## ordered Hf<sub>0.5</sub>Zr<sub>0.5</sub>O<sub>2</sub> in Pc, complex formed by a nitrogen substitutional on oxygen and a fluorine substitutional on oxygen (N<sub>O</sub>–F<sub>O</sub>), polar orthorhombic phase, Hf and Zr in alternate (001) planes, charge +1, spin 1/2, on the O site with 1 Hf and 2 Zr at a mean 2.11 Å and the O site with 2 Hf and 1 Zr at a mean 2.11 Å, about C1 symmetry, nucleus: O with 2 Zr at 2.03 to 2.14 Å and 1 Hf at 2.14 Å, 2.82 Å from the atom with the most spin
hybrid DFT (HSE06) results
remark: this charge is never the stable one
Fermi contact hyperfine coupling a<sub>iso</sub> of ¹⁷O: -9.31 MHz
¹⁷O dipolar hyperfine coupling T (A∥ = a<sub>iso</sub> + 2T): -4.02 MHz
¹⁷O quadrupole coupling constant: 1.77 MHz
asymmetry of the EFG tensor: 0.89
spin density integrated over the atom's Voronoi cell: 0.022 electrons
s-projected spin magnetization within the atom's PAW sphere: 0.001 electrons

## monoclinic hafnium(IV) oxide, complex formed by an indium substitutional on hafnium and a fluorine substitutional on oxygen (In<sub>Hf</sub>–F<sub>O</sub>), charge -1, spin 1/2, on the O site with 3 Hf at a mean 2.08 Å, about C1 symmetry, nucleus: O with 3 Hf at 2.07 to 2.19 Å and 1 In at 2.41 Å, 2.41 Å from the atom with the most spin
r2SCAN on HSE06 geometries results
remark: this charge is never the stable one; in a test radical the isotropic part was over 25% off the all-electron value
Fermi contact hyperfine coupling a<sub>iso</sub> of ¹⁷O: -71.1 MHz
¹⁷O dipolar hyperfine coupling T (A∥ = a<sub>iso</sub> + 2T): -2.98 MHz

## monoclinic ZrO2 in P21/c, Cr on Zr's site, charge 0, spin 1, about C1 symmetry, nucleus: O with 1 Cr at 2.02 Å and 3 Zr at 2.19 to 2.30 Å, 2.02 Å from the atom with the most spin
PBEsol on HSE06 geometries results
Fermi contact hyperfine coupling a<sub>iso</sub> of ¹⁷O: 1.00 MHz
¹⁷O dipolar hyperfine coupling T (A∥ = a<sub>iso</sub> + 2T): 1.95 MHz
¹⁷O quadrupole coupling constant: -1.96 MHz
spin density integrated over the atom's Voronoi cell: -0.004 electrons

## α-quartz germanium(IV) oxide in P3<sub>1</sub>21, magnesium substitutional on germanium (Mg<sub>Ge</sub>), charge +2, spin 2, about C1 symmetry, nucleus: O with 2 Ge at 1.75 to 1.76 Å, 5.56 Å from the atom with the most spin
PBEsol on HSE06 geometries results
remark: a lower, rearranged state exists; the ground state is unsure; another electronic state than HSE06's
Fermi contact hyperfine coupling a<sub>iso</sub> of ¹⁷O: -4.02 MHz
¹⁷O dipolar hyperfine coupling T (A∥ = a<sub>iso</sub> + 2T): -2.21 MHz
¹⁷O quadrupole coupling constant: -6.75 MHz
spin density integrated over the atom's Voronoi cell: 0.055 electrons

## wurtzite zinc monoxide in #186, technetium-on-zinc substitution, charge +2, spin 1/2, about Cs symmetry, nucleus: O with 3 Zn at 1.95 to 1.97 Å and 1 Tc at 2.15 Å, 2.15 Å from the atom with the most spin
r2SCAN on HSE06 geometries results
remark: the ground state is unsure; rough, as it's sensitive to the k-mesh; in a test radical the isotropic part was over 25% off the all-electron value
Fermi contact hyperfine coupling a<sub>iso</sub> of ¹⁷O: -0.56 MHz
¹⁷O dipolar hyperfine coupling T (A∥ = a<sub>iso</sub> + 2T): -1.65 MHz

## theta-aluminum(III) oxide, complex formed by an aluminum vacancy and a nitrogen substitutional on oxygen (V<sub>Al</sub>–N<sub>O</sub>), charge -2, spin 1, on the Al site with 4 O at a mean 1.77 Å and the O site with 3 Al at a mean 1.83 Å, about Cs symmetry, nucleus: O with 4 Al at 1.81 to 2.09 Å, 2.44 Å from the atom with the most spin
PBEsol on HSE06 geometries results
Fermi contact hyperfine coupling a<sub>iso</sub> of ¹⁷O: -21.8 MHz
¹⁷O dipolar hyperfine coupling T (A∥ = a<sub>iso</sub> + 2T): -7.24 MHz
¹⁷O quadrupole coupling constant: -1.57 MHz
spin density integrated over the atom's Voronoi cell: 0.088 electrons

## α-quartz silicon(IV) oxide in P3<sub>2</sub>21, complex formed by a gallium substitutional on silicon and an arsenic substitutional on silicon (Ga<sub>Si</sub>–As<sub>Si</sub>), charge -1, spin 1/2, about C1 symmetry, nucleus: O with 1 Si at 1.62 Å and 1 As at 1.88 Å, 1.88 Å from the atom with the most spin
DD-PBE0 on HSE06 geometries results
remark: this charge is never the stable one
Fermi contact hyperfine coupling a<sub>iso</sub> of ¹⁷O: -107 MHz
¹⁷O dipolar hyperfine coupling T (A∥ = a<sub>iso</sub> + 2T): -45.2 MHz
spin density integrated over the atom's Voronoi cell: 0.255 electrons

## MgO in Fm-3m, Au on Mg's site, charge 0, spin 1/2, about D4h symmetry, nucleus: O with 5 Mg at 2.04 to 2.15 Å and 1 Au at 2.19 Å, 2.19 Å from the atom with the most spin, mean of 4 alike
PBEsol on HSE06 geometries results
Fermi contact hyperfine coupling a<sub>iso</sub> of ¹⁷O: -50.5 MHz
¹⁷O dipolar hyperfine coupling T (A∥ = a<sub>iso</sub> + 2T): -19.5 MHz
¹⁷O quadrupole coupling constant: -3.86 MHz
spin density integrated over the atom's Voronoi cell: 0.119 electrons

## rutile titanium(IV) oxide, iridium substitutional on titanium (Ir<sub>Ti</sub>), charge +3, spin 1, about D2h symmetry, nucleus: O with 3 Ti at 1.93 to 2.01 Å, 3.5 Å from the atom with the most spin, mean of 4 alike
hybrid DFT (HSE06) results
remark: the ground state is unsure
Fermi contact hyperfine coupling a<sub>iso</sub> of ¹⁷O: -0.82 MHz
¹⁷O dipolar hyperfine coupling T (A∥ = a<sub>iso</sub> + 2T): -1.16 MHz
spin density integrated over the atom's Voronoi cell: 0.013 electrons
p-projected spin magnetization within the atom's PAW sphere: 0.012 electrons

## monoclinic gallium sesquioxide, calcium substitutional on gallium (Ca<sub>Ga</sub>), charge 0, spin 1/2, on the Ga site with 6 O at a mean 2.00 Å, about C1 symmetry, nucleus: O with 3 Ga at 1.86 to 1.95 Å, 2.77 Å from the atom with the most spin
hybrid DFT (HSE06) results
Fermi contact hyperfine coupling a<sub>iso</sub> of ¹⁷O: -7.43 MHz
¹⁷O dipolar hyperfine coupling T (A∥ = a<sub>iso</sub> + 2T): -7.02 MHz
¹⁷O quadrupole coupling constant: 6.70 MHz
asymmetry of the EFG tensor: 0.16
spin density integrated over the atom's Voronoi cell: 0.037 electrons
s-projected spin magnetization within the atom's PAW sphere: 0.001 electrons

## HfSiO4 in I41/amd, Ti on Hf's site next to a vacancy of Si, charge -1, spin 1/2, about C2v symmetry, nucleus: O with 1 O at 1.31 Å and 2 Hf at 2.14 to 2.81 Å, with the most spin, mean of 2 alike
DD-PBE0 on HSE06 geometries results
Fermi contact hyperfine coupling a<sub>iso</sub> of ¹⁷O: -45.1 MHz
¹⁷O dipolar hyperfine coupling T (A∥ = a<sub>iso</sub> + 2T): -87.1 MHz
spin density integrated over the atom's Voronoi cell: 0.497 electrons

## hexagonal La2O3 in P-3m1, Mn on La's site, charge 0, spin 2, about C1 symmetry, nucleus: O with 1 Mn at 1.93 Å and 4 La at 2.72 to 2.89 Å, 1.93 Å from the atom with the most spin
hybrid DFT (HSE06) results
Fermi contact hyperfine coupling a<sub>iso</sub> of ¹⁷O: -0.83 MHz
¹⁷O dipolar hyperfine coupling T (A∥ = a<sub>iso</sub> + 2T): 3.13 MHz
¹⁷O quadrupole coupling constant: -3.45 MHz
asymmetry of the EFG tensor: 0.44
spin density integrated over the atom's Voronoi cell: 0.022 electrons

## C-type yttrium sesquioxide, complex formed by an oxygen interstitial and a zirconium substitutional on yttrium (O<sub>i</sub>–Zr<sub>Y</sub>), charge 0, spin 1/2, on the Y site with 6 O at a mean 2.28 Å, about C1 symmetry, nucleus: O with 1 O at 2.17 Å, 1 Zr at 2.20 Å and 3 Y at 2.27 to 2.48 Å, 2.17 Å from the atom with the most spin
hybrid DFT (HSE06) results
remark: this charge is never the stable one
Fermi contact hyperfine coupling a<sub>iso</sub> of ¹⁷O: -70.6 MHz
¹⁷O dipolar hyperfine coupling T (A∥ = a<sub>iso</sub> + 2T): -55.7 MHz
¹⁷O quadrupole coupling constant: -5.02 MHz
asymmetry of the EFG tensor: 0.46
spin density integrated over the atom's Voronoi cell: 0.345 electrons
s-projected spin magnetization within the atom's PAW sphere: 0.011 electrons

## InGaZnO4 in P2/m, Li on Zn's site next to Zn on Ga's site, Ga and Zn ordered in rows, charge +1, spin 3/2, about C1 symmetry, nucleus: O with 1 Ga at 1.93 Å and 2 Zn at 2.06 to 2.08 Å, 5.87 Å from the atom with the most spin
DD-PBE0 on HSE06 geometries results
Fermi contact hyperfine coupling a<sub>iso</sub> of ¹⁷O: -16.9 MHz
¹⁷O dipolar hyperfine coupling T (A∥ = a<sub>iso</sub> + 2T): -38.7 MHz
¹⁷O quadrupole coupling constant: -11.7 MHz
spin density integrated over the atom's Voronoi cell: 0.749 electrons

## bixbyite In2O3 in Ia-3, Zn on In's site next to Zn on In's site, charge -1, spin 1/2, on the In site with 6 O at a mean 2.18 Å and the In site with 6 O at a mean 2.19 Å, about C1 symmetry, nucleus: O with 3 In at 2.15 to 2.21 Å and 1 Zn at 2.25 Å, 2.53 Å from the atom with the most spin
hybrid DFT (HSE06) results
remark: this charge is never the stable one
Fermi contact hyperfine coupling a<sub>iso</sub> of ¹⁷O: -32.2 MHz
¹⁷O dipolar hyperfine coupling T (A∥ = a<sub>iso</sub> + 2T): -30.4 MHz
¹⁷O quadrupole coupling constant: -3.04 MHz
asymmetry of the EFG tensor: 0.66
spin density integrated over the atom's Voronoi cell: 0.182 electrons
s-projected spin magnetization within the atom's PAW sphere: 0.005 electrons